With PET-OMat-S (machine-learned potential), we obtain for Ga$_2$TeSe (space group No. 166) (under biaxial strain of +2% in the (11$\bar{2}$0) plane, other dimensions fixed) an elastic strain energy of 5.914 meV atom⁻¹ and an avg. in-plane stress (+ = tension) of 1.981 GPa. Calculations on tungsten trioxide (WO$_3$) (space group No. 63) (ε = +3.6% along [001], all other strain components zero) with MACE-MPA-0 (machine-learned potential) yield an elastic strain energy of 26.32 meV atom⁻¹ and a σ (uniaxial, tension positive) of 15.77 GPa. With SevenNet-l3i5 (machine-learned potential), we obtain for Ta$_2$Nb$_4$C$_3$ (space group No. 164) (+0.75% [1$\bar{1}$00] uniaxial strain) an elastic strain energy of 0.586 meV atom⁻¹ and a σ (uniaxial, tension positive) of 1.773 GPa. With DFT (PBE), we obtain for Sc3Al2N5 (space group R-3m) (+1% biaxial strain in the (11-20) plane) an elastic strain energy of 3.007 meV atom⁻¹ and an avg. in-plane stress (+ = tension) of 4.775 GPa.